First-principles data

* Ga2PAs (space group No. 115): r2SCAN meta-GGA (remark: doubtful) mean electron mass 0.09 electron masses